{"formula": "InGaZnO₄ in a low-density amorphous state at 5.24 g/cm³", "case": "In atom (neighbours O at 2.06, 2.06, 2.21, 2.23 and 2.23 Å; nearest metal Zn at 3.14 Å; 5.02 Å from the defect) at an O vacancy (charge +1; the missing O was bonded to 2 Ga and 1 Zn; nearest metals Ga at 1.6 Å, Ga at 1.8 Å, Zn at 2.0 Å, Zn at 3.1 Å and Ga at 3.7 Å)", "xc": "r2SCAN", "remark": "a learned potential made the glass; this form is never the stable one in HSE06", "s-orbital spin population in the atom's PAW sphere [electrons]": 0.002, "p-projected spin density integrated over the atomic PAW sphere [electrons]": 0.002, "on-site d spin population (PAW sphere) [electrons]": 0.001}